formula; symmetry; case; method; remark; result
dangling bond on an O atom bonded to two Al, near the interface between amorphous Al2O3 and 1L MoS2; -; 2.1 Å into the amorphous Al2O3 from interface 2; TASK; "one site in one model; one charge is only metastable; the same calculation in HSE06 missed its lab check"; energy separation from the monolayer MoS2 VBM up to the (0/-1) transition level -0.31 eV
lanthanum- and silicon-doped Pca2_1 ZrO2 with the two dopants on 12.5% and 6.25% of the cation sites respectively and 3.12% of the O sites vacant for charge compensation; -; stress-free, one quasi-random Zr26La4Si2O62 cell; PBEsol; "the polar phase is strongly distorted; linear only in small fields"; "mean static relative permittivity at constant strain 34.8; static dielectric constant along the long a axis at fixed strain 24.1; static dielectric tensor component ε_22 at constant strain 34.7; static relative permittivity ε_r along the polar c-axis at constant strain 45.7"
clean RuAl(110); -; "surface Ru atom (bonded to 6 Al and 4 Ru, and to N of the adsorbate; 0.2 Å above the adsorbate-free surface's top heavy atom) beside intact adsorbed HNMe2, coverage 1.00 per nm²"; r²SCAN ΔSCF on r²SCAN+rVV10 geometries; "its lab check passed, but had no case like this; its calibration, in a metal, may not carry over"; Ru 3d5/2 core-level binding energy (CLBE, Fermi-level reference, aligned to one measured peak) 278.90 eV
gaseous tris(dimethylamido)indium (In(NMe2)3); -; In atom (bonded to 3 N), isolated molecule; HSE06 ΔSCF on r²SCAN+rVV10 geometries; its lab check passed, but lacked some of these elements; In 3d5/2 CLS w.r.t. In bound to 3 C in gaseous Me3In -0.28 eV
LaAg3Al2; P6/mmm; r2SCAN structure; HSE06; -; "Sharvin conductance per unit area through the (0001) plane 0.544 ×10¹⁵ S/m²; Sharvin conductance per unit area through the (10-10) plane 0.454 ×10¹⁵ S/m²; Sharvin conductance per unit area through the (11-20) plane 0.465 ×10¹⁵ S/m²; Sharvin conductance per unit area through the (10-11) plane 0.562 ×10¹⁵ S/m²"
gaseous BaF2; -; name: barium difluoride; r²SCAN-D4//ωB97X-D3(BJ); not checked against measurements; "vertical ionization energy 10.24 eV; IE_ad 9.77 eV; vertical electron affinity 0.48 eV; EA (adiabatic) 0.53 eV; VDE (anion) 0.59 eV"
gas-phase reaction SrCp2 + HF → SrCpF + CpH; -; -; transition-state theory on ωB97M-V//PBE0-D3(BJ); "not checked against measurements; the saddle lies below the separated products; the reactants first form a complex; the barrier from the reactants' complex may be much higher"; "common logarithm of the pseudo-unimolecular rate constant in s⁻¹ at 200 °C with the co-reactant at 100 Pa 6.9; common logarithm of the pseudo-unimolecular rate constant in s⁻¹ at 300 °C with the co-reactant at 100 Pa 6.2; common logarithm of the pseudo-unimolecular rate constant in s⁻¹ at 400 °C with the co-reactant at 100 Pa 5.8"
B(NH2) + Cl⁻ channel of DEA to gaseous BCl(NH2); -; -; B2GP-PLYP-D3(BJ)//ωB97X-D3(BJ); not checked against measurements; 0 K thermochemical threshold energy 0.26 eV
dissociative attachment (e + Ga(SiH3) → SiH3⁻ + Ga, gas phase); -; -; B2GP-PLYP-D3(BJ)//ωB97X-D3(BJ); not checked against measurements; 0 K thermochemical threshold energy 1.02 eV
gas-phase dissociation SnMe2(SiH3)⁺ → SnMe2⁺ + SiH3; -; -; ωB97M-V//ωB97X-D3(BJ); not checked against measurements; 0 K dissociation energy 2.90 eV
Pt; Fm-3m, cubic; diffusion of the Zr_Pt-V_Pt complex, path: the lowest for long-range travel; RPBE; -; activation barrier for hopping 1.34 eV
Rh; Fm-3m, cubic; under a constant hydrostatic pressure of 8 GPa, in tension along [100], other stresses relaxed, stress and strain counted from the hydrostatic state; r²SCAN; run without spin, though a magnetic state lies lower at the highest stress; "ΔH at tensile strain ε = 1% 1.5 meV/atom; ΔH at tensile strain ε = 2.5% 9.0 meV/atom; ΔH at tensile strain ε = 5% 35.0 meV/atom; ΔH at tensile strain ε = 7.5% 75.7 meV/atom; ΔH at tensile strain ε = 10% 128.7 meV/atom"
2H-AlN; -; substitutional Zn impurity at the Al site, charge -1, no free-carrier scattering, 1e20 defects/cm³; HSE06 (partly with r²SCAN force constants) + T-matrix and Boltzmann transport; "the same calculation in r2SCAN missed its lab check on dopants that give free carriers; the defect's scattering is probably a little low"; "average inverse phonon lifetime due to defects at 2 THz 0.45 ns⁻¹; average inverse phonon lifetime due to defects at 3 THz 4.3 ns⁻¹; average inverse phonon lifetime due to defects at 4 THz 48 ns⁻¹; average inverse phonon lifetime due to defects at 6 THz 120 ns⁻¹; average inverse phonon lifetime due to defects at 8 THz 75 ns⁻¹; average inverse phonon lifetime due to defects at 12 THz 94 ns⁻¹"
gas-phase reaction Ti(NEtMe)4 → Ti(NEtMe)3 + NEtMe; -; -; ωB97M-V//PBE0-D3(BJ); not checked against measurements; "bond-breaking enthalpy at 298 K 315.1 kJ/mol; reaction Gibbs free energy at 298 K and 1 bar 253 kJ/mol; reaction Gibbs free energy at 500 K and 1 bar 211 kJ/mol; reaction Gibbs free energy at 700 K and 1 bar 168 kJ/mol"
hydroxylated monoclinic HfO2(-111), with 2.3 terminal OH and 2.3 bridging OH per nm²; -; "surface Hf atom (bonded to 6 O, and to Cl of the adsorbate; 1.8 Å below the adsorbate-free surface's top heavy atom; one of 2 alike) beside intact adsorbed SiCl4, coverage 0.76 per nm²"; r²SCAN ΔSCF on r²SCAN+rVV10 geometries; "its lab check passed, but had no case like this; at best metastable, as a reacted form is lower; less sure for a transition metal in a compound"; "binding energy offset of the hafnium 4f7/2 photoemission peak from the substrate's own peak 0.06 eV; initial-state contribution to the Hf 4f7/2 core-level shift relative to the substrate peak 0.05 eV; Hf 4f7/2 XPS shift due to final-state effects, measured from the substrate's own peak 0.01 eV"
SiH3OC(CH3)(CHC(CH3)(O))/PtSi(011) (Si-terminated, cell axes b < a < c); -; -; rev-vdW-DF2; a lower, chelated state may have been missed; "nearest surface Si distance from adsorbate O 1.67 Å; nearest surface Si distance from adsorbate C 1.98 Å; r_max(C–C), adsorbate-internal bonds 1.53 Å; longest C–O bond in the adsorbed species 1.44 Å; d_O–Si of the adsorbed species 1.66 Å; longest Si–H bond in the adsorbed species 1.50 Å"